Crystal  Symmetry  Case  Method  Result  expt.
ordered In0.75Al0.125Ga0.125N  Cm  -  PBEsol  ρ 7.997 g cm⁻³; mean NN distance 2.174 Å; unit cell dimension a 10.13 Å; b 4.557 Å; c-axis lattice parameter 9.038 Å; angle β between the conventional lattice vectors a and c 116.7 °  -
Ta$_3$CN$_2$  Amm2, orthorhombic  (010) slab, 4.6 Å thick  PBE  E$_{vac}$ − E$_F$ 3.98 eV  -
Al2CTe  R3m  (11-20) surface, 10.8 Å film  PBE0  EA 3.39 eV  -
CdO  F-43m, cubic  (110) slab, 7.2 Å thick  r²SCAN  specific surface energy 0.90 J/m^2  CdO (Fm-3m): mean surface energy = 0.5 J/m² (rough surface enthalpy from heat of dissolution of powder, heat of solution calorimetry)